Calculated properties

hexagonal silicon carbide (P63mc), Mg_Si at a 90° Si-core Shockley partial on the (0001) basal plane, 4H polytype, Burgers vector 1/3⟨1-100⟩, line along ⟨11-20⟩, glide plane (0001), core structure: glide set, with the double-period reconstruction, one defect per 12.3 Å of line
functional: HSE06 on r2SCAN geometries
remark: not checked against measurements
ε(0/-1) − E_VBM in the bulk: 0.68 eV
ε(-1/-2) − E_VBM in the bulk: 1.15 eV